Task: estimate the TASK result for interstitial H near the interface of amorphous HfO2 on amorphous InGa3Zn2O8 (3.3 Å into the amorphous InGa3Zn2O8 from interface 2, bonded to 1 O at charge +1, bonded to 1 O at charge -1) (remark: one site in one model; a metastable level in HSE06; the glass itself may hold the carrier; includes a wider rearrangement of the stack; the H stays a proton, with its electrons on the stack's own atoms; not converged with the cell's size; a charge may be bound only by the small cell; the same calculation in HSE06 missed its lab check).
Answer: (0/-1) charge transition level above the a-InGa3Zn2O8 VBM 2.26 eV

Task: estimate the HSE06 hybrid DFT result for O-vacancy defect near the interface of an amorphous Al2O3 film on amorphous InGa3Zn2O8 (depth in a-InGa3Zn2O8 = 4.9 Å, relative to interface 1) (remark: one site in one model; a metastable level; the glass itself may hold the carrier; this method missed its lab check).
Answer: (+1/0) charge transition level above the a-InGa3Zn2O8 VBM 2.71 eV